Simulation summary

We ran r2SCAN on In₂GaAsSb₂ (P3m1, trigonal) ((0001) biaxial strain, ε_∥ = +1.5%, ε_⊥ = 0) and found that its average distance from each atom to its closest neighbor is 2.698 Å, its shortest In nearest-neighbour distance is 2.652 Å and its longest In–neighbour distance in the first coordination sphere is 2.863 Å. When In₂Al₂PAs₃ (Cm, monoclinic) (keeping the Ga₂Al₂PAs₃ lattice) is calculated with r2SCAN, the average distance from each atom to its closest neighbor is 2.393 Å and the avg. NN distance at the In site (4 neighbors) is 2.500 Å.